Calculated properties

compound  symmetry  case  functional  result
Co2Ni3  R-3m  (10-11) surface, 8.4 Å film  r²SCAN  workfunction 4.59 eV
orthorhombic Zr₃CuP  Cmcm, No. 63  -  PET-OMAD-S (machine-learned potential)  volume 19.1 Å^3/atom
trigonal YbAl₂Si₂  P-3m1, No. 164  (11-20) facet, 16.5 Å thick  r²SCAN  workfunction 3.86 eV
triclinic HfZrSe₄I₄  P1, No. 1  -  r²SCAN+D3(BJ)  harmonic mean of the directional hole effective masses 1.071 m_0; energy relative to the composition-weighted average of ZrSe₂I₂ and HfSe₂I₂ in their P-1 forms 0.149 meV per atom